First-principles data

Within r2SCAN on HSE06 geometries, N substituting for O (N_O) in C-type Y2O3 (charge +2, spin 1/2, about C1 symmetry, nucleus: Y with 5 O at 2.20 to 2.27 Å and 1 N at 2.30 Å, 2.3 Å from the atom with the most spin) (remark: the isotropic part lacks core polarization) is found to have a ⁸⁹Y Fermi contact coupling a_iso of 5.51 MHz and a ⁸⁹Y dipolar hyperfine coupling constant T (A∥ = A_iso + 2T) of 0.29 MHz.
Within r2SCAN on PBEsol geometries, a random distribution of Rh on the Si sublattice of RhSi (space group Pnma) (c = 6.0/100 per lattice site, or 12% relative to Si sites only) (remark: many defects may have changed form on relaxing; a cell changed shape, which a film might not allow) is found to have an approximate Si share of the projected DOS at the Fermi level of 7 % and an approximate Rh share of the projected DOS at the Fermi level of 93 %.
Within r2SCAN-D4//ωB97X-D3(BJ), vapor-phase SiH2 insertion into a bond of HfF4 producing Hf(SiH2F)F3 (remark: the same calculation in ωB97M-V missed its lab check on transition metals' reaction enthalpies) is found to have a heat of reaction ΔH at 298 K of -134.0 kJ mol⁻¹.
attack of H2O2 on the oxidized tantalum nitride surface model TaO(OH)2-NHTaO(OH)2 in water that cleaves Ta–N and leaves O–O intact (3 added explicit waters, c(etchant) = 1 mol/L, via initial addition of the new group to the metal) was studied in ωB97M-V/SMD//B3LYP-D4 (remark: this method missed its lab check; rough, as its top isn't a saddle; the metal has fewer neighbors than in many solids, so may react far more easily than its film; the metal may hold too few waters; ωB97M-V's barriers on metals are below measured ones; forms with a further bridge, which can be much lower, were left out), where its effective activation Gibbs energy at 25 °C (maximum rise above the lowest preceding minimum, reactants included) equals 31.3 kJ mol⁻¹ and its log₁₀(k_TST/s⁻¹) per bond (25 °C, [etchant] = 1 M) equals 7.3.
Within r2SCAN with semicore states, an O atom (bonded to 2 In and 1 Zn at 1.94 to 2.10 Å) in low-density a-InGaZnO4 model with ρ = 4.75 g·cm⁻³ (no defects, quench #7) (remark: such values missed their lab check; a learned potential made the glass) is found to have a NQCC C_Q for ¹⁷O of 4.23 MHz.
Within LDA, wz-ZnO with a cation-site Be concentration of 50% (zero external stress, random alloy modelled by one Zn24Be24O48 SQS) (remark: not checked against measurements) is found to have a c-axis longitudinal acoustic velocity with piezoelectric stiffening of 7.89 km/s.
Within r²SCAN, interstitial N diffusion in Ni3Si (space group Pm-3m) (highest saddle point along the three-dimensional migration path, N adjacent to 1 Si and 3 Ni) is found to have a partial charge on nitrogen from Bader analysis of -1.44 e and a nitrogen atomic volume V from Bader partitioning of 8.6 Å³.
Within PBE0-D3(BJ)//ωB97X-D3(BJ), the gas-phase dissociative electron attachment e⁻ + GeMe3F → GeMe2F + CH3⁻ (remark: not checked against measurements) is found to have a thermochemical reaction threshold ΔE(0 K) of 3.45 eV.
HF2⁻ attack on SiCl2(OH)-Cl in water leading to Si–Cl cleavage (associative pathway, 3 additional explicit waters, etchant concentration 1 mol/L) was studied in LC-ωPBE-D3(BJ)/SMD//B3LYP-D4 (remark: this method missed its lab check), where its effective activation Gibbs energy at 25 °C (maximum rise above the lowest preceding minimum, reactants included) equals 40.7 kJ mol⁻¹ and its log₁₀(k_TST/s⁻¹) per bond (25 °C, [etchant] = 1 M) equals 5.7.
Within r²SCAN, N on O's site in HfO2 (space group P42/nmc) is found to have a closest nitrogen–oxygen distance, charge state +2 of 1.40 Å and a displacement of N from the lattice site in charge state +2 of 1.26 Å.
the aqueous equilibrium [MoO3(H3SiO4)]⁻ + H4SiO4 ⇌ [MoO2(H3SiO4)2(OH)]⁻ (ligand, in any protonation state: silicate) was studied in PBE0-D3(BJ)/SMD//B3LYP-D4 with no outer waters (remark: not checked against measurements, and ωB97M-V/SMD's mean absolute error on binding constants is 8.1 log units), where its common logarithm of the reaction equilibrium constant at 25 °C equals -6.7.
The reaction Si(nPr)(OMe)3 → Si(nPr)(OMe)2* + OMe* (Si(nPr)(OMe)3 = trimethoxy(propyl)silane) on bare Mo(110) slab (lateral cell area: 1.12 nm²) was studied in r2SCAN+rVV10, where its transition-state Bader charge of the reacting Mo atom equals 0.23 e, its transition-state Bader charge of the reacting Si atom equals 2.02 e and its transition-state Bader charge of the reacting O atom equals -1.21 e.
Within r²SCAN, interstitial Ar in rutile TiO2 (space group P42/mnm) (remark: the guest may have taken a host atom's site) is found to have a closest argon–titanium distance, charge state +2 of 2.40 Å.
the gas-phase reaction Si(CH3)2(N(CH3)2)2 + SiF(OH)(OSiH3)2 → Si(CH3)2(N(CH3)2)(OSiF(OSiH3)2) + HN(CH3)2 (second reactant: a molecular model of a silanol beside a fluoride; surface modeled: silica) was studied in ωB97X-D3(BJ), where its entropy of the singlet transition state relative to the separated reactants at 298 K and 1 bar equals -246.1 J/(mol K) and its zero-point energy correction to the activation enthalpy from separated reactants (singlet pathway) equals 17.8 kJ mol⁻¹.
Ru(dmbd)(CO)3 adsorbed on Ru(0001) (dmbd: 2,3-dimethylbutadiene) was studied in r2SCAN+rVV10//rev-vdW-DF2 (remark: the same calculation in rev-vdW-DF2 missed its lab check; a ligand is bound by another atom than usual; some starts fell apart, so it may be short-lived), where its surface binding energy of the adsorbate, Eb (negative if bound) equals -4.39 eV and its ΔE_form (ref. Ru(s), CH4(g), H2O(g), H2(g)) equals 8.26 eV.
one Ru atom adsorbed on Ta(110) containing 25 at.% Ru in the topmost layer was studied in transition-state theory on RPBE with r2SCAN+rVV10's prefactor (remark: not checked against measurements; the added element's arrangement is assumed), where its k_hop per path along the easiest direction (T = 25 °C) equals 0.44 s⁻¹, its k_hop per path along the easiest direction (T = 100 °C) equals 150 s⁻¹, its k_hop per path along the easiest direction (T = 250 °C) equals 120000 s⁻¹ and its k_hop per path along the easiest direction (T = 400 °C) equals 4.6e+06 s⁻¹.
Cl substituting for O (Cl_O) in bromellite (BeO) (charge state +1, free-carrier scattering neglected, defect concentration 1 × 10²⁰ cm⁻³) was studied in r2SCAN + T-matrix and Boltzmann transport (remark: this method missed its lab check on dopants that give free carriers; the defect's scattering is probably a little low), where its avg. phonon-defect relaxation rate 1/τ_def (f = 3 THz) equals 0.47 ns⁻¹, its avg. phonon-defect relaxation rate 1/τ_def (f = 4 THz) equals 1.9 ns⁻¹, its avg. phonon-defect relaxation rate 1/τ_def (f = 6 THz) equals 24 ns⁻¹, its avg. phonon-defect relaxation rate 1/τ_def (f = 8 THz) equals 170 ns⁻¹, its avg. phonon-defect relaxation rate 1/τ_def (f = 12 THz) equals 87 ns⁻¹ and its avg. phonon-defect relaxation rate 1/τ_def (f = 16 THz) equals 98 ns⁻¹.
Within PBE0-D3(BJ)/SMD//B3LYP-D4, the cleavage by aqueous HF2⁻ of the Si–N bond in the hydrogen-rich nitride or polysilazane cluster model SiH(NH2)2-NHSiH3 (associative pathway, 3 additional explicit waters, etchant concentration 1 mol/L) (remark: this method missed its lab check; the change with temperature is unreliable; probably overstates the barrier, as another protonated group would leave first; ωB97M-V's Si-N barriers are far below those from measured etch rates) is found to have a log₁₀(k_TST/s⁻¹) per bond (80 °C, [etchant] = 1 M) of 2.5.
An ordered monolayer of the phosphonic acid C11H23O3P (R-PO(OH)2 → RPO3H* + ½ H2, R = undec-10-enyl) on unmodified copper (111) (1-molecule cell, 3.64 molecules/nm²) was studied in rev-vdW-DF2 (remark: not checked against measurements), where its energy of reaction per attached molecule starting from the unfunctionalised substrate and the gas (negative if downhill) equals -2.11 eV, its areal reaction energy ΔE/A (uncoated surface and gas as reference, ΔE < 0 favorable) equals -7.7 eV/nm² and its φ (uncoated substrate) equals 5.07 eV.
Within rev-vdW-DF2, the reaction Ni(cyclo[CCHCHCHCH])(Cp)* → Ni(Cp)* + cyclo[CCHCHCHCH]* on Ni(111) (remark: this method missed its lab check; no saddle, and the path may rise further) is found to have a barrier along the proposed path, relative to the adsorbed reactant of 0.83 eV.
O at the Rh(111)/TaN(0001) coincidence interface with Ta-terminated WC-type TaN (solute at its lowest-energy site, one per 1.00 nm², with TaN strained 1.5% and 1.5% to fit a 16:13 surface-cell match at 13.9° rotation) was studied in r²SCAN (remark: an idealized interface, with no sites tried inside the TaN), where its nearest Ta neighbor distance of the O solute equals 1.99 Å, its nearest Rh neighbor distance of the O solute equals 2.56 Å, its nearest N neighbor distance of the O solute equals 2.64 Å, its Bader partial charge of the O impurity atom equals -1.24 e, its Hirshfeld spin moment of the O solute equals 0.00 Bohr magnetons and its Voronoi volume of the O solute equals 10.9 Å³.
Pt2Si (space group I4/mmm) was studied in r²SCAN, where its Bader charge of Pt (on the site beside 4 Si and 6 Pt) equals -0.80 e and its Bader charge of Si (on the site beside 8 Pt) equals 1.59 e.
Within RPBE + defect scattering theory, Al2Y (space group Fd-3m) (remark: not checked against measurements; this defect holds the excess only above a site fraction of about 1e-11 at 400 °C) is found to have a dilute-limit residual resistivity increase per at.% of excess Y, off-stoichiometry accommodated by Y antisites on the Al sublattice of 49.1 uOhm cm.
Within r2SCAN-D4//ωB97X-D3(BJ), the gas-phase ion-pair formation e⁻ + ReO2(NMe2) → ReO2⁻ + NMe2⁺ + e⁻ (remark: not checked against measurements; a ground state's spin is unsure; the ion is taken intact, though it has a lower isomer) is found to have a thermochemical reaction threshold ΔE(0 K) of 10.67 eV.